Simulation summary

Compound; Case; Method; Remark; Initial-state Ga 1s binding-energy shift (relative to its element's mean in the defect-free film) [eV]; Initial-state Ga 1s binding-energy shift (relative to the same atom without the defect) [eV]
amorphous oxide with a metal composition of In:Ga:Zn = 1:3:2; "Ga atom (bonded to 4 O; to 6 O without the defect; 2.20 Å from the defect) at an O vacancy holding one H (charge +1; as H on metal; the missing O was bonded to 2 In, 1 Ga and 1 Zn; nearest metals In at 2.1 Å, In at 2.2 Å, Ga at 2.2 Å, Zn at 2.6 Å and Zn at 3.6 Å)"; DFT-r2SCAN; "not checked against measurements; a learned potential made the glass; without the cell's charged background, about 0.2 eV higher per unit of positive charge; with the core hole its sign may differ"; 0.02; 0.47
amorphous InGaZnO4 cooled from the melt at 3 K/ps; "Ga atom (bonded to 5 O; 3.75 Å from the defect) at interstitial H (charge -1; as a hydroxyl; nearest metals Ga at 2.2 Å, In at 2.5 Å, Zn at 2.6 Å, Ga at 2.7 Å and Ga at 2.8 Å)"; DFT-r2SCAN; "not checked against measurements; a learned potential made the glass; it may ionize in a larger cell; metals trap two of the electrons, and in HSE06 such forms are almost never as stable as charge +1; includes a lasting rearrangement of the glass; without the cell's charged background, about 0.2 eV higher per unit of positive charge; with the core hole its sign may differ"; -0.02; 0.10